Calculated properties

Calculations on a Ni substitutional on Co (Ni$_\text{Co}$) (6-fold site) in YCo$_{5}$ [P6/mmm, hexagonal] (3.33% Ni) with PBEsol yield a mean density of states in a window of roughly ±0.4 eV centred on E$_{F}$ of 1.445 states/eV per atom, a spin polarization near the Fermi level of -65.71 %, a net magnetic moment of the simulation cell (spin only) of 39.87 Bohr magnetons and a largest local magnetic moment (spin contribution) of 1.469 Bohr magnetons.

Calculations on a (100) slab of NaBeP [P4/nmm, tetragonal] (7.5 Å film) with r²SCAN yield a valence band maximum below the vacuum level of 3.76 eV.